Simulation summary

With r²SCAN with semicore states, we obtain for an O atom (bonded to 2 In and 1 Ga at 1.90 to 2.42 Å) in non-crystalline InGaZnO4 formed by cooling at 270 kelvin per picosecond (quenched, defect-free, sample ID 3) (remark: such values missed their lab check; a learned potential made the glass; the sign means little, as η is near 1) a ¹⁷O quadrupolar coupling constant C_Q of -3.93 MHz.